Calculated properties

crystal & method & remark & calculated E$_{gap}$ (incl. tail states) [eV] \\
\hline
amorphous 61.1SiO$_{2}$·22.9Al$_{2}$O$_{3}$·16La$_{2}$O$_{3}$ & r2SCAN & a learned potential made the glass & 4.261 \\